| Formula | Symmetry | Functional | Result |
|---|---|---|---|
| moschelite (HgI) | I4/mmm | r2SCAN+rVV10 | mercury 5d occupation number per atom 10; occupied Hg 5d band centre relative to the VBM -5.81 eV; iodine 5p occupation number per atom 5.5; occupied I 5p band centre relative to the VBM -1.62 eV |
| C14H15N5O4 | P-1, No. 2 | r2SCAN + spin-orbit coupling | valence-band spin splitting Δ_v 0.00 meV; coefficient α of the SOC-induced valence-band spin splitting 0.00 eV Å; magnitude of the conduction-band spin splitting 0.00 meV; conduction-band spin-splitting coefficient α 0.00 eV Å |
| In4Ag3Cu2 | C2/m, No. 12 | DFT (r2SCAN) | nearest-neighbour Cu–In distance 2.63 angstrom; nearest-neighbour Cu–Ag distance 2.71 angstrom; Ag–Ag nearest-neighbor distance 2.82 angstrom |
| TiCu2Sb | P4/mmm, No. 123 | DFT (r2SCAN) | antimony 5p occupation number per atom 3.8; occupied Sb 5p band center relative to the Fermi level -4.58 eV |
| C6H6AgNO2 | P21/c, No. 14 | r2SCAN+rVV10 | convex hull distance ΔE_hull 277 meV atom⁻¹; cohesive energy 4.82 eV/atom; ρ_calc 2.49 g/cm3 |
| FeCo2Si | P4/mmm, No. 123 | DFT (r2SCAN) | electric field gradient V_zz at Co 2.16 ×10²¹ V/m²; electric field gradient asymmetry η at the cobalt nucleus 0.79; Co quadrupolar coupling magnitude 21.9 MHz; max. NQR freq. (Co) 4.39 MHz; electric field gradient V_zz at Fe -3.35 ×10²¹ V/m²; electric field gradient asymmetry η at the iron nucleus 0.00 |
| Mn2CuZn9 | P-1 | DFT (r2SCAN) | manganese 3d occupation number per atom 5.8; occupied Mn 3d band center relative to the Fermi level -2.85 eV; copper 3d occupation number per atom 9.8; occupied Cu 3d band center relative to the Fermi level -3.40 eV; zinc 3d occupation number per atom 10; occupied Zn 3d band center relative to the Fermi level -7.84 eV |
| AuNi | P4/nmm, No. 129 | DFT (r2SCAN) | interband ε_2 at 0.5 eV 107; interband ε_2 at 0.75 eV 74; interband ε_2 at 1 eV 49; interband ε_2 at 1.25 eV 38; interband ε_2 at 1.5 eV 26; interband ε_2 at 2 eV 14 |
| BiLaCaBaO6 | P-1, No. 2 | hybrid DFT (HSE06) | theoretical direct gap E_g^dir 3.81 eV; theoretical energy gap including spin-orbit interaction 3.43 eV; theoretical lowest direct energy gap with spin–orbit effects 3.85 eV |
| tetragonal yttrium niobate | - | r2SCAN + spin-orbit coupling | valence-band spin splitting Δ_v 0.00 meV; coefficient α of the SOC-induced valence-band spin splitting 0.00 eV Å; magnitude of the conduction-band spin splitting 0.00 meV; conduction-band spin-splitting coefficient α 0.00 eV Å |
| Sr2MgB2O6 | R-3m, No. 166 | DFT (r2SCAN) | convex hull distance ΔE_hull 14 meV atom⁻¹; cohesive energy 6.20 eV/atom; ρ_calc 4.25 g/cm3 |
| Ca(OH)I·4H2O | P-1, No. 2 | r2SCAN+rVV10 | theoretical lowest direct energy gap with spin–orbit effects 3.65 eV |
| antimony trifluoride | R-3, No. 148 | r2SCAN+rVV10 | nearest-neighbour Sb–F distance 1.96 angstrom |
| CdK4Br6 | R-3c, No. 167 | r2SCAN+rVV10 | energy separation between the two highest valence bands 0.00 eV |
| Rb5AsS4Cl2 | Amm2, No. 38 | r2SCAN+rVV10 | electron effective mass along the b axis 0.96 m_e; electron effective mass along [001] 1.5 m_e; electron m* (∥ a) 22 m_e |
| Al3GaSb4 | P-43m, No. 215 | r2SCAN+rVV10 | antimony 5p occupation number per atom 3.6; occupied Sb 5p band centre relative to the VBM -2.66 eV |
| RbFeSe2O8 | P321, No. 150 | r2SCAN+U shifted to the HSE06 gap | index of refraction at 589 nm for light polarized perpendicular to the c-axis 1.78; RI at 589 nm (along c) 1.81 |
| CsCl-type CdLa | - | DFT (r2SCAN) | Curie transition temperature 111 K; magnetic transition temperature from mean-field theory (MFT) 152 K; θ_CW 152 K; spin-wave bandwidth 401 meV |
| Ni2PtUO8 | Cmmm | hybrid DFT (HSE06) | theoretical VBM–CBM gap 0.0 eV |
| Cs2BH4 | P21/m, No. 11 | r2SCAN+rVV10 | electronic density of states at the Fermi level N(E_F) 0.17 per eV per atom |
| Ni12Mn3Cr | P4/mmm, No. 123 | DFT (r2SCAN) | maximum ρλ over the transport axes 13.9 ×10⁻¹⁶ Ω m²; current spin polarization 35 % |
| Sr5Ba2Sb3O2 | I4/mmm, No. 139 | r2SCAN+rVV10 | local magnetic moment on Ba 0.07 μ_B |
| OsYbSr2O6 | P21/c, No. 14 | r2SCAN shifted to the HSE06 gap | long-wavelength limit of the optical refractive index n_∞ 2.22; ε_∞ 4.92; refractive index n (λ = 589 nm) 2.47; birefringence Δn at long wavelengths 0.133; birefringence at a wavelength of 589 nm 0.404; direct-transition absorption onset at α = 1 × 10⁴ cm⁻¹ 2.37 eV |
| Mg3Pd4Sn | I4/mmm | DFT (r2SCAN) | density of states at the Fermi level with spin-orbit coupling 0.36 per eV per atom |